Calculated properties

crystal	case	functional	remark	ionization potential (IP) [eV]
Sb4Se5S	two-dimensional crystal	DFT-LDA	doubtful	5.46